Calculated properties

atomic Cl coadsorbed with a pre-existing Br adlayer (7.4 atoms nm⁻²) on Si-terminated Mo₃Si(110), slab cell with a surface area of 1.35 nm² | rev-vdW-DF2 | shortest adsorbate-to-substrate Cl–Si bond distance: 2.12 Å